Calculated properties

Crystal & Symmetry & System & Method & Remark & Surface energy γ [J/m^2] \\
\hline
(11$\bar{2}$0)-oriented rhombohedral Ba$_2$Rh$_2$Zn surface & R$\bar{3}$m, No. 166 & 4.4 Å thick & r2SCAN & - & 0.6 \\
RhPdNiAl & F-43m & (110) surface, 4.2 Å film & SevenNet-l3i5 (machine-learned potential) & - & 1.5 \\
(11$\bar{2}$0)-oriented rhombohedral Cd$_3$Hg$_2$S$_2$Te$_3$ surface & R3m, No. 160 & 8.8 Å thick & vdW-DF2 & doubtful: it includes the strain energy of another functional's geometry & 0.2 \\
TiMoTaC3 & C2/m & (010) surface, 4.6 Å film & PBEsol & - & 3.6 \\